Computed values

| formula | symmetry | method | remark | energy of formation [eV per atom] |
|---|---|---|---|---|
| BaMn3O4 | Cmmm | DFT-LDA | doubtful: it includes the strain energy of another functional's geometry | -1.83 |